First-principles data

Sr5Sb2O2 (Ima2) by r2SCAN+rVV10, averaged at 300 K => mean hole effective mass mh* 0.52 m_0